First-principles data

Formula  Symmetry  Case  Theory  Remark  Formation energy [eV]
CoNi2Ga6  P-3m1  neutral He interstitial, 36-atom cell, from the pure elements  DFT-PBEsol  doubtful: the cell's symmetry or starting geometry may have kept it from a lower structure  3.3
YAlSn$_2$  P4/mmm  Al$_{Sn}$[0], 32-atom host supercell, chemical potentials taken from the elemental phases  DFT-PBEsol  -  0.2
Cd2SSe  R3m  neutral Se-on-S antisite (site 1 of 4), 48-atom cell, from the pure elements  DFT-HSE06  -  0.0
TiPtS$_3$Se  Cm  V$_{Ti}$[0], 36-atom host supercell, chemical potentials taken from the elemental phases  rev-vdW-DF2  doubtful: it includes the strain energy of another functional's geometry  5.9
Zn$_3$Se$_2$Te  P3m1  Se$_{Te}$[0], 24-atom host supercell, chemical potentials taken from the elemental phases  MACE-MPA-0 (machine-learned potential)  -  -0.5
Mg$_3$Au$_2$Zn  P4/mmm  V$_{Au}$[0], 24-atom host supercell, chemical potentials taken from the elemental phases  BEEF-vdW  -  1.4
Ta$_3$TiVC$_5$  R3m  v$_{C}$[0] (site 4 of 5), 40-atom host supercell, chemical potentials taken from the elemental phases  DFT-PBEsol  -  1.0
In$_3$GaAl$_2$As$_6$  Cm  Ga$_{Al}$[0] (site 1 of 2), 36-atom host supercell, chemical potentials taken from the elemental phases  DFT-HSE06  doubtful: it includes the strain energy of another functional's geometry  0.3
Sn3Si4C3  P1  neutral Si vacancy (site 3 of 4), 30-atom cell, from the pure elements  DFT-HSE06  doubtful: it includes the strain energy of another functional's geometry  0.0
IrPd$_2$Te$_6$  P$\bar{3}$1m  V$_{Pd}$[0], 27-atom host supercell, chemical potentials taken from the elemental phases  PET-MAD-S 1.6 (machine-learned potential)  -  1.3
Ti4N  Cmmm  neutral N interstitial, 30-atom cell, Ti-rich  TM  doubtful: it includes the strain energy of another functional's geometry  -0.2
La$_2$ZnGa$_2$  C2/m  Ga$_{i}$[0], 30-atom host supercell, chemical potentials taken from the elemental phases  PET-OMAD-S (machine-learned potential)  -  0.2
Pd$_4$CuSn  C2/m  V$_{Cu}$[0], 36-atom host supercell, chemical potentials taken from the elemental phases  DFT-PBEsol  -  1.2
Sn$_2$Ge$_6$Se$_7$Te  Pm  V$_{Se}$[0] (site 4 of 7), 32-atom host supercell, chemical potentials taken from the elemental phases  rVV10  -  2.3
Sr4Fe3IrSi4  P-4m2  neutral Si vacancy (next to 4 Fe), 24-atom cell, from the pure elements  DFT-PBEsol  -  3.6
Ba$_3$Au$_2$Zn$_2$P$_4$  P$\bar{3}$m1  V$_{Ba}$[0] (next to 6 Au and 6 P), 33-atom host supercell, chemical potentials taken from the elemental phases  DFT-HSE06  doubtful: it includes the strain energy of another functional's geometry  3.6
CaLaCuTe$_3$  Cmcm  Cu$_{i}$[0], 36-atom host supercell, chemical potentials taken from the elemental phases  DFT-r2SCAN  -  1.3
Sr$_2$MgAg$_4$Ga$_3$  P$\bar{4}$m2  Ga$_{i}$[0], 30-atom host supercell, chemical potentials taken from the elemental phases  PET-MAD-S 1.6 (machine-learned potential)  -  1.1
MgZn$_7$S$_4$Se$_4$  P1  Se$_{i}$[0], 32-atom host supercell, chemical potentials taken from the elemental phases  SevenNet-l3i5+D3(BJ) (machine-learned potential)  -  1.6
TaW$_2$MoSe$_8$  P$\bar{6}$m2  Li$_{i}$[0], 36-atom host supercell, chemical potentials taken from the elemental phases  OFR2  doubtful: it includes the strain energy of another functional's geometry  -0.5
Ga$_6$P$_3$As$_2$Sb  Cm  V$_{As}$[0] (site 1 of 2), 36-atom host supercell, chemical potentials taken from the elemental phases  r2SCAN+D4  doubtful: it includes the strain energy of another functional's geometry  3.1
Cd$_5$ZnSe$_6$  P3m1  V$_{Se}$[0] (site 1 of 6), 36-atom host supercell, chemical potentials taken from the elemental phases  DFT-HSE06  doubtful: it includes the strain energy of another functional's geometry  3.1
Sc5AlN6  P-3m1  neutral N vacancy (site 3 of 3), 48-atom cell, from the pure elements  r2SCAN+D3(BJ)-ATM  -  4.2
Sr2Au3Ag  Cm  neutral Ag vacancy, 24-atom cell, from the pure elements  r2SCAN+SOC  doubtful: it includes the strain energy of another functional's geometry  0.6